Ca2Ta2O7 (space group Fd-3m), -3% uniaxial strain along [111] by B3LYP+SOC → theoretical smallest direct gap 3.963 eV, energy relative to the unstrained cell 10.61 meV/atom, uniaxial stress, positive in tension -8.607 GPa
tetragonal MgY₂ZrN₄ (space group I-42m) by HSE06 → theoretical smallest direct gap 3.301 eV, hole mass (harmonic mean over directions) 1.442 m_e, shear modulus (Hill average) 40.48 GPa, Young's modulus (Hill average) 109.2 GPa, elastic constant C11 151.3 GPa, elastic constant C12 102.6 GPa